{"compound": "Pt4AsTe2", "space_group": "R3m", "method": "GGA-PBEsol", "resistivity of a square wire of width 8 nm at 300 K, including spin-orbit coupling [μΩ cm]": 31.3}